Computed values

Calculations on Sr₂ZrSnO₆ [P2₁/c] with DD-r2SCANH with spin-orbit coupling yield an excess of the least direct gap over the band gap by DD-r2SCANH of 0.06 eV.

Calculations on Na₂MgSnS₄ [P2/m] with r2SCAN+rVV10 yield a density of 3.30 g/cm³, an energy above competing phases of 3 meV/atom and a cohesive energy of 3.69 eV/atom.

Calculations on LuAuSn [F4̄3m] with r2SCAN+rVV10 yield a net moment of 0.00 μB/atom.

Calculations on Cu₂Cr₄Te₃Se₃ [P31m] with r2SCAN+rVV10 yield a net moment of 1.17 μB/atom.